DFT results

Q: What does vdW-DF2 give for AlMe2Cl on clean TaC(100) (associative (non-dissociative) adsorption at 0.78 nm⁻²) (remark: the same calculation in r2SCAN+rVV10 missed its lab check)?
A: The energy of adsorption from one-half of an isolated [(CH3)2AlCl]2 molecule is -0.86 eV.

Task: estimate the rev-vdW-DF2//r²SCAN+rVV10 result for AlMe3 adsorbed on hydroxylated bixbyite Y2O3(111), with 3.1 bridging OH per nm² (coverage 0.52 per nm², intact) (remark: not checked against measurements).
Answer: adsorption energy referenced to half a gas-phase Al2Me6 dimer -1.94 eV

Task: estimate the HSE06-D3//r²SCAN+rVV10 result for AlMe3 adsorbed on hydroxylated monoclinic HfO2(-111), with 2.3 terminal OH and 2.3 bridging OH per nm² (associative (non-dissociative) adsorption at 0.76 nm⁻²) (remark: not checked against measurements).
Answer: adsorption energy referenced to half a gas-phase Al2Me6 dimer -1.70 eV

Q: What does RPBE-D3(0) on r²SCAN+rVV10 geometries give for one Xe atom on free-standing monolayer h-BN with a six-atom hole (one ring) whose 6 rim atoms each carry one H (remark: r2SCAN+rVV10 missed its lab check on the few such cases measured)?
A: The physisorption energy E_phys (negative if exothermic) is -0.152 eV.

Task: estimate the rev-vdW-DF2 result for BH3 on unpassivated NiAl(110) (associative (non-dissociative) adsorption at 1.08 nm⁻²) (remark: the same calculation in r2SCAN+rVV10 missed its lab check).
Answer: adsorption energy relative to ½ B2H6 -0.64 eV

Task: estimate the rev-vdW-DF2//r²SCAN+rVV10 result for AlCl3 on unpassivated AlN(10-10) (associative (non-dissociative) adsorption at 1.08 nm⁻²) (remark: not checked against measurements; at best metastable, as a reacted form is lower in r2SCAN+rVV10).
Answer: adsorption energy relative to ½ Al2Cl6 -3.34 eV

Q: What does ωB97M-V//r²SCAN+rVV10 give for AlCl3 on hydroxyl-covered wurtzite ZnO(0001), bridging OH density 5.6 nm⁻² (associative (non-dissociative) adsorption at 0.92 nm⁻²) (remark: not checked against measurements; partly dissociated, with a bond stretched by over 18%; the slab has an unscreened polarization field; at best metastable, as a reacted form is lower in r2SCAN+rVV10; a bond of the surface opens)?
A: The adsorption energy relative to ½ Al2Cl6 is -3.27 eV.

Q: What does RPBE-D3(0) on r²SCAN+rVV10 geometries give for one N2 molecule on free-standing pristine monolayer 1H-MoS2 (remark: r2SCAN+rVV10 missed its lab check on the few such cases measured)?
A: The physisorption energy E_phys (negative if exothermic) is -0.110 eV.

Q: What does HSE06-D3//r²SCAN+rVV10 give for Me2AlCl on Ge(111) whose top Ge atoms each carry one Cl (associative (non-dissociative) adsorption at 0.80 nm⁻²) (remark: not checked against measurements)?
A: The energy of adsorption from one-half of an isolated [(CH3)2AlCl]2 molecule is 0.28 eV.

Q: What does rev-vdW-DF2 give for the surface-bound P atom on the Al-terminated RuAl(100) slab (1.4 P atoms per nm², energetically preferred site) (remark: this method missed its lab check on pure metals)?
A: The adsorption energy of P relative to gas-phase PH3 − 3/2 H2 (negative = exothermic) is -1.42 eV.

Task: estimate the ωB97M-V//r²SCAN+rVV10 result for AlMe3 on Cl-terminated Si(100)-(2×1) with one Cl per dimer atom (associative (non-dissociative) adsorption at 0.85 nm⁻²) (remark: not checked against measurements; at best metastable, as a reacted form is lower in r2SCAN+rVV10).
Answer: adsorption energy referenced to half a gas-phase Al2Me6 dimer 0.07 eV

Q: What does RPBE-D3(0) on r²SCAN+rVV10 geometries give for a single H2S molecule on freestanding monolayer h-BN with a pore formed by removing one N atom and its three neighbors and replacing the 6 edge atoms with O (remark: r2SCAN+rVV10 missed its lab check on the few such cases measured)?
A: The physisorption energy E_phys (negative if exothermic) is -0.300 eV.

Task: estimate the vdW-DF2 result for AlMe3 adsorbed on bare Cu(111) (coverage 1.14 per nm², intact) (remark: the same calculation in r2SCAN+rVV10 missed its lab check).
Answer: adsorption energy referenced to half a gas-phase Al2Me6 dimer -0.23 eV

Task: estimate the rev-vdW-DF2 result for atomic Si on the Ru(10-10) surface (1.4 Si atoms/nm², most stable site) (remark: this method missed its lab check on pure metals).
Answer: adsorption energy (Si taken from solid Si, negative if exothermic) -1.52 eV

Q: What does RPBE-D3//r²SCAN+rVV10 give for AlCl3 adsorbed on chlorinated rutile TiO2(110), with 2.6 terminal Cl and 2.6 bridging Cl per nm² (coverage 0.87 per nm², intact) (remark: not checked against measurements; depends on the slab's thickness)?
A: The adsorption energy relative to ½ Al2Cl6 is -0.80 eV.

Q: What does rev-vdW-DF2//r²SCAN+rVV10 give for AlMe3 adsorbed on fluorinated bixbyite In2O3(111), with 3.4 bridging F per nm² (associative (non-dissociative) adsorption at 0.56 nm⁻²) (remark: not checked against measurements; at best metastable, as a reacted form is lower in r2SCAN+rVV10)?
A: The adsorption energy referenced to half a gas-phase Al2Me6 dimer is -1.18 eV.

Task: estimate the r²SCAN+rVV10 result for AlMe2Cl adsorbed on amorphous SiO2 with 4.1 F per nm² (associative (non-dissociative) adsorption at 0.69 nm⁻²) (remark: not checked against measurements; one small patch, and a learned potential made the glass; the surface is metastable, as it has a lower form; at best metastable, as a reacted form is lower in r2SCAN+rVV10).
Answer: energy of adsorption from one-half of an isolated [(CH3)2AlCl]2 molecule 0.01 eV

Task: estimate the ωB97M-V//r²SCAN+rVV10 result for AlCl3 on GaN(10-10) capped by one F per surface Ga and one H per surface N (associative (non-dissociative) adsorption at 1.01 nm⁻²) (remark: not checked against measurements; at best metastable, as a reacted form is lower in r2SCAN+rVV10).
Answer: adsorption energy relative to ½ Al2Cl6 -1.01 eV

Task: estimate the ωB97M-V//r²SCAN+rVV10 result for AlMe2Cl adsorbed on bare β-Si3N4(0001) (associative (non-dissociative) adsorption at 0.67 nm⁻²) (remark: not checked against measurements; the surface is metastable, as it has a lower form; at best metastable, as a reacted form is lower in r2SCAN+rVV10).
Answer: energy of adsorption from one-half of an isolated [(CH3)2AlCl]2 molecule -3.54 eV

Task: estimate the RPBE//r²SCAN+rVV10 result for the reaction As2(g) → As2* (adsorption of a growth species) on clean mixed-dimer GaP(001)-(2×4) surface (A = 2.36 nm² per surface cell) (remark: not checked against measurements; a bond of the slab itself opens).
Answer: energy of the adsorbed system relative to the separated surface and adsorbate -2.61 eV

Q: What does BEEF-vdW on rescaled rev-vdW-DF2 geometries give for atomic carbon on Rh(100) (1.7 C atoms per nm², energetically preferred site) (remark: the same calculation in rev-vdW-DF2 missed its lab check on pure metals)?
A: The C adatom binding energy (gas reference: CH4 − 2 H2, exothermic negative) is 0.83 eV.

Task: estimate the HSE06-D3//r²SCAN+rVV10 result for AlMe2Cl adsorbed on bare monoclinic ZrO2(-111) (coverage 0.75 per nm², intact) (remark: not checked against measurements).
Answer: energy of adsorption from one-half of an isolated [(CH3)2AlCl]2 molecule -2.32 eV

Q: What does BEEF-vdW on rescaled rev-vdW-DF2 geometries give for the surface-bound O atom on the Si-terminated Mo3Si(110) slab (1.5 O atoms per nm², energetically preferred site) (remark: the same calculation in rev-vdW-DF2 missed its lab check on pure metals)?
A: The adsorption energy of O relative to H2O(g) − H2(g) (negative = exothermic) is -0.55 eV.

Task: estimate the HSE06-D3(BJ) on r²SCAN+rVV10 geometries result for one NH3 molecule on free-standing nanoporous graphene (one C6 ring removed, 6 edge atoms each passivated by one H) (remark: r2SCAN+rVV10 missed its lab check on the few such cases measured).
Answer: physisorption energy E_phys (negative if exothermic) -0.390 eV